1. adsorbate-free W(110) against non-crystalline Si3N4 with 4.3 NH2 and 4.3 NH per square nanometre, initial uptake of methoxo(methyl)bis(methylcyclopentadienyl)hafnium after the inhibitor trimethoxy(propyl)silane (100 Pa; a layer with a one-molecule gap in each cell wherever it stays), precursor partial pressure 10 Pa: transition-state theory on r²SCAN+rVV10 (no better than guessing on published processes) (remark: this method missed its lab check on sticking probabilities; first steps on ideal surfaces, not a film's selectivity; one patch of a glass that a learned potential made; the slab has a lower form; this approach missed its lab check on selectivity) log10 uptake rate on W(110) minus log10 uptake rate on Si3N4 at 150 °C 8.5